{"formula": "Fe3AlH", "sg": "Pm-3m, #221", "xc": "r2SCAN", "density of electronic states g(E) within roughly 0.2 eV on either side of the Fermi level [states/eV per atom]": 0.502, "degree of spin polarisation around E_F [%]": -27.76, "maximum local spin moment [μB]": 2.414}
{"formula": "δ2-molybdenum mononitride", "case": "(11-20)-plane biaxial strain: +2.25%", "xc": "PW91", "density of electronic states g(E) within roughly 0.2 eV on either side of the Fermi level [states/eV per atom]": 0.529, "average electron speed at the Fermi level [10⁵ m/s]": 6.373}
{"formula": "Sr2RhO4 (distrontium rhodate)", "sg": "I4/mmm, #139", "xc": "r2SCAN+rVV10", "density of electronic states g(E) within roughly 0.2 eV on either side of the Fermi level [states/eV per atom]": 0.297, "degree of spin polarisation around E_F [%]": -86.23, "maximum local spin moment [μB]": 0.703}
{"formula": "InGaAsSb", "sg": "R3m, #160", "case": "(0001)-plane biaxial strain: -1.5%", "xc": "LDA", "density of electronic states g(E) within roughly 0.2 eV on either side of the Fermi level [states/eV per atom]": 0.125, "energy relative to the unstrained structure [meV per atom]": 4.210, "average in-plane stress (tensile positive) [GPa]": -1.581}